First-principles data

* α-cristobalite SiO2(101) with 4.9 single silanols per nm², band of the wag of CH2 bonded to C and Mo (mixed with the rock of CH3 bonded to C; one mode per cell) at the reacting site after the step O-MoCl4* + BEt3 → O-MoEtCl3* + BEt2Cl (earlier: MoCl5 binds at O-H and loses Cl as HCl), 1.6 nm² cell: PBEsol (remark: such values missed their lab check in r2SCAN+rVV10; the product may have lower forms) harmonic wavenumber 1095 cm-1
* pristine Ru(0001) slab, band of the W-F stretch of F bonded to Ru and W (2 modes per cell) at the reacting site after the step WF4* → WF3* + F* (earlier: WF6 dissociates at its bond to F, then the fragment gives F to the face), slab model with a cell area of 1.0 nm²: rev-vdW-DF2 (remark: such values missed their lab check in r2SCAN+rVV10; the product may have lower forms) harmonic wavenumber (intensity-weighted mean) 494 cm-1
* wurtzite AlN (space group #186), Zr at the Al position adjacent to interstitial H, charge 0, Cs symmetry, local vibrational mode: the highest of 3, mainly a stretch of Zr-H: HSE06 at r²SCAN's lattice harmonic wavenumber 1857 cm-1
* β-Si3N4(0001) with 6.0 NH2 and 6.0 NH per nm², band of the symmetric N-H stretch of weakly hydrogen-bonded NH2 bonded to Si (2 modes per cell) at the reacting site after the step N-H* + HfBr4 → N-HfBr3* + HBr, 1.5 nm² cell: PBEsol (remark: such values missed their lab check in r2SCAN+rVV10; the product may have lower forms) harmonic wavenumber (intensity-weighted mean) 3311 cm-1
* bare Si(100), with buckled dimers (p(2×2)), band of the bend of CH bonded to two C and Hf (mixed with the C-C stretch of CH bonded to two C and Hf; the 3rd highest in wavenumber of 6 such; one mode per cell) at the reacting site after the step HfCp(NMe2)3 → Hf(C5H5)(NMe2)2* + NMe2*, 1.2 nm² cell: r²SCAN+rVV10 (remark: the product may have lower forms) harmonic wavenumber 1090 cm-1
* amorphous InGaZnO4 with 6.9 OH/nm², loss peak (mostly the bend of OH bonded to Al and In) in the infrared difference spectrum (after less before, reacting groups only, field normal to the surface, 20 cm-1 line width) of the step O-AlCl2* + H2O → O-AlCl(OH)* + HCl (earlier: AlCl3 monomer binds at O-H and loses Cl as HCl), slab model with a cell area of 1.2 nm²: r²SCAN+rVV10 (remark: such values missed their lab check in r2SCAN+rVV10; one small patch, and a learned potential made the glass; noisy force constants; the product may have lower forms) harmonic wavenumber 1212 cm-1
* pristine Rh(111) slab, band of the symmetric Rh-C stretch of CH bonded to two C and Rh (mixed with the skeletal bend at CH bonded to two C and Rh; 2 modes per cell) at the reacting site before the step C5H5* + H* → CpH (earlier: CpH dissociates at a bond to H), slab model with a cell area of 1.0 nm²: r²SCAN+rVV10 (remark: such values missed their lab check in r2SCAN+rVV10) harmonic wavenumber (intensity-weighted mean) 357 cm-1, harmonic wavenumber with D in place of H 353 cm-1
* hydroxyl-covered monoclinic ZrO2(-111) with 4.5 bridged OH groups per nm², band of the Zr-O stretch of O bonded to Hf and Zr (mixed with the antisymmetric Zr-O stretch of O bonded to Hf and three Zr; the lower in wavenumber of 2 such; one mode per cell) at the reacting site after the step O-H* + O-HfCl3* → (O)2HfCl2* + HCl (earlier: HfCl4 binds at O-H and loses Cl as HCl), slab model with a cell area of 1.3 nm²: rev-vdW-DF2 (remark: such values missed their lab check in r2SCAN+rVV10; the product may have lower forms; less sure, as it couples to atoms that were held) harmonic wavenumber 640 cm-1
* orthorhombic HfO2 (space group #29), F at the O position adjacent to interstitial H, charge -2, at a 3-fold site of O, C1 symmetry, local vibrational mode: the 3rd highest of 3: r2SCAN harmonic wavenumber 870 cm-1, harmonic wavenumber (96-site cell, one k-point) 878 cm-1
* otherwise clean Si0.25Ge0.75(001)-2×1, loss peak (mostly the Si-H stretch of SiH bonded to two Ge and Si) in the infrared difference spectrum (after less before, reacting groups only, field normal to the surface, 20 cm-1 line width) of the step H* + H* → H2(g) (at neighbouring atoms of two dimers in one row (Si-H and Si-H)), slab model with a cell area of 2.5 nm²: r²SCAN+rVV10 (remark: the product may have lower forms) harmonic wavenumber 2162 cm-1
* zinc-blende CdTe (space group F-43m), Na on Cd's site next to interstitial H, charge 0, C3v symmetry, local vibrational mode: the highest of 4, mainly a stretch of Te-H: r2SCAN harmonic wavenumber 2083 cm-1, harmonic wavenumber (64-site cell, one k-point) 2088 cm-1, harmonic wavenumber (D in place of the defect's H) 1479 cm-1
* (0001)-oriented α-Al2O3 with a hydroxylated surface (15.3 bridging OH sites/nm²), band of the C-H stretch of CH2 bonded to two C (the lower in wavenumber of 2 such; one mode per cell) at the reacting site after the step Ru(chd)(CO)3 → Ru(chd)(CO)2* + CO (chd = 1,3-cyclohexadiene), slab model with a cell area of 1.4 nm²: rev-vdW-DF2 (remark: such values missed their lab check in r2SCAN+rVV10; the product may have lower forms) harmonic wavenumber 2904 cm-1